Simulation summary

HfGa (Pbcm), r2SCAN structure, axes c < b < a; DFT-PBEsol; average Fermi velocity: 2.95 ×10⁵ m/s
AgO (#131), r2SCAN-optimized geometry; DFT-PBEsol; average Fermi velocity: 3.98 ×10⁵ m/s
Mo3B2 (#127), r2SCAN-optimized geometry; DFT-HSE06; average Fermi velocity: 7.01 ×10⁵ m/s
inverse perovskite Ti3InC, r2SCAN-optimized geometry; LAK; average Fermi velocity: 2.93 ×10⁵ m/s
Ni3CdN (#221), r2SCAN-optimized geometry; LAK; average Fermi velocity: 3.68 ×10⁵ m/s
LuAu4 (#87), r2SCAN-optimized geometry; DFT-PBEsol; average Fermi velocity: 8.68 ×10⁵ m/s
Pd5InP (#123), r2SCAN-optimized geometry; DFT-HSE06; average Fermi velocity: 8.32 ×10⁵ m/s
YOsB4 (Pbam), r2SCAN structure, axes c < a < b; DFT-PBEsol; average Fermi velocity: 4.98 ×10⁵ m/s
SrPtSb (P-6m2), r2SCAN structure; LAK (remark: without dispersion, so weakly bound layers or chains may lie too far apart); average Fermi velocity: 7.74 ×10⁵ m/s
CaBe2Ge2 (#129), r2SCAN-optimized geometry; LAK; average Fermi velocity: 12.5 ×10⁵ m/s
Zr5Sb4 (#193), r2SCAN-optimized geometry; DFT-r2SCAN; average Fermi velocity: 3.79 ×10⁵ m/s
NiSbSe (P213), r2SCAN structure; DFT-HSE06; average Fermi velocity: 4.76 ×10⁵ m/s
YNi2 (#227), r2SCAN-optimized geometry; DFT-PBEsol; average Fermi velocity: 3.82 ×10⁵ m/s
Li2Ca2Ta3O10 (I4/mmm), r2SCAN structure; DFT-r2SCAN; average Fermi velocity: 5.73 ×10⁵ m/s
CrGa4 (#229), r2SCAN-optimized geometry; DFT-r2SCAN; average Fermi velocity: 4.80 ×10⁵ m/s
Ba3Pt4Al4 (#63), r²SCAN geometry, b < a < c setting; r²SCAN+SOC; average Fermi velocity: 3.32 ×10⁵ m/s